Compound & Space group & System & Functional & Remark & Result & expt. \\
\hline
4H-germanium & - & - & Tersoff (force field) & - & bulk modulus 76 GPa & Ge (Fd-3m): bulk modulus = 76 GPa (isotropic aggregate from single-crystal data) \\
TaFeGe & P$\bar{6}$2m & spins ferromagnetic & r²SCAN+rVV10 & doubtful: it relaxed to a cell whose proportions differ from the given one's by over 8% & formation energy -0.3 eV/atom & - \\